Simulation summary

r2SCAN+rVV10 run on 2-atom Mo cluster on Si(100)-(2×1):H with one H on each dimer atom, lowest energy found, reactions with the surface allowed (remark: an atom lies within the surface; the lowest form lies wholly beneath the top layer; it reacts with the surface, and a lower structure may well be missing) finished: closest Mo···Mo contact within the cluster = 3.20 Å, closest contact with a surface Si atom = 2.37 Å, binding energy of the cluster to the surface, relative to the free cluster in the same frozen geometry (positive if bound) = 6.17 eV
r2SCAN+rVV10 run on molybdenum cluster (n = 2) on a bare monoclinic-phase WO₃(001) substrate, lowest-energy 2D structure, lying flat (remark: may include a change of the surface itself) finished: closest Mo···Mo contact within the cluster = 2.29 Å, closest contact with a surface O atom = 1.97 Å, net atomic charge summed over the cluster, Bader method = 2.39 e, total Hirshfeld spin moment of the cluster = 0.8 μ_B, binding energy of the cluster to the surface, relative to the free cluster in the same frozen geometry (positive if bound) = 6.16 eV